Simulation summary

FeB2 [Pnma], temperature: 300, grain: 100 / r²SCAN / c-axis lattice thermal conductivity at room temperature from the Boltzmann transport equation with r2SCAN 51.64 W/mK
Ca6Sn2NF [Fm-3m], temperature: 300, grain: 20 / r²SCAN / c-axis lattice thermal conductivity at room temperature from the Boltzmann transport equation with r2SCAN 3.48 W/mK